{"formula": "peroxide defect (q = +2) formed by hole self-trapping in amorphous Ga-Zn oxide with Ga:Zn = 2:1", "case": "located within a few Å of an O atom contributing to the VBM, whose bonds to Zn were originally 1.86, 1.87 and 1.90 Å long", "xc": "HISS", "remark": "a learned potential made the glass; not checked against measurements, and a related check on crystals missed; a single hole may be bound too weakly; one site in one model", "correlation energy U [eV]": -0.71}
{"formula": "gaseous TaCl2(OMe)", "case": "name: dichloro(methoxo)tantalum", "xc": "PBE0-D3(BJ)//ωB97X-D3(BJ)", "triplet energy relative to the singlet (without ZPE) [eV]": 0.02}
{"formula": "a-HfO2/a-SiO2 MIM structure (TiN(001) electrodes, added O dose of 1.7 × 10¹⁴ atoms/cm²)", "case": "C on O's site (2.1 Å into the amorphous HfO2 from the electrode's outer plane; nearest its centre are C at 0.0 Å, Ti at 1.9 Å and Hf at 2.0 Å) in a stack", "xc": "PBEsol on r²SCAN geometries", "remark": "atoms' shifts narrowly missed their lab check; one small model of the interface; includes a wider rearrangement of the stack", "change in initial-state Ti 2p binding energy caused by the defect at one atom 1.9 Å from its centre [eV]": -0.89, "change in initial-state Hf 4f binding energy caused by the defect at one atom 2.0 Å from its centre [eV]": -0.69, "change in initial-state Hf 4f binding energy caused by the defect at one atom 2.1 Å from its centre [eV]": -0.48, "change in O 1s binding energy on introducing the defect (initial-state model, single atom, lower in value of 2 kinds of site 2.8 Å from the defect centre) [eV]": -0.19, "initial-state ΔBE(O 1s) due to the defect (single atom, higher ΔBE of 2 site types 2.8 Å from defect center) [eV]": -0.04, "change in N 1s binding energy on introducing the defect (initial-state model, single atom, lower in value of 2 kinds of site 2.9 Å from the defect centre) [eV]": -0.18}
{"formula": "3C-carborundum", "case": "Li(C) defect", "xc": "r²SCAN with HSE06 band edges", "remark": "a further charge may be stable", "q_max (stable charge states) [e]": 3, "lowest stable charge state q [e]": 0.00}
{"formula": "additional F atom in a-Ta4N5", "case": "in one cell, at the highest saddle of the easiest endless path, with nearby atoms Ta 2.01, Ta 2.09, N 2.18, Ta 2.31 Å away", "xc": "r²SCAN", "remark": "a learned potential made the glass", "F Bader charge [e]": -0.79, "approx. partial volume V_F [Å³]": 11.3, "largest single-atom displacement in the host matrix (species: N) [Å]": 0.53}
{"formula": "splitting of Ru(C2H5)Cl(CO)3* into co-products RuCl(CO)3* and C2H5* on the (0001) face of ruthenium", "xc": "optB88-vdW//rev-vdW-DF2", "remark": "the same calculation in rev-vdW-DF2 missed its lab check; a ligand is bound by another atom than usual; only an estimate, as no saddle converged", "activation energy (E_a) relative to the adsorbed reactant state [eV]": 1.42}
{"formula": "wurtzite ZnO", "sg": "P63mc", "case": "N on O's site next to a vacancy of O, charge -1, Cs symmetry, local vibrational mode: the 3rd highest of 3, mainly a stretch of Zn-N", "xc": "r²SCAN", "remark": "its lab check passed, but had no case like this; may lie within the host's longitudinal optical band", "harmonic wavenumber shift Δν for ¹⁵N-for-¹⁴N substitution at the defect's nitrogen atom [cm^-1]": -15.5}
{"formula": "diamond cubic elemental silicon", "sg": "Fd-3m", "case": "Cu(Si) defect, total spin moment of 0 μB in the -1 charge state and 1 μB in the -2 charge state", "xc": "HISS", "remark": "the spin is unsure", "ΔQ (-1/-2) [amu^½ Å]": 2.80, "largest atom displacement on changing charge state, -1/-2 [Å]": 0.18}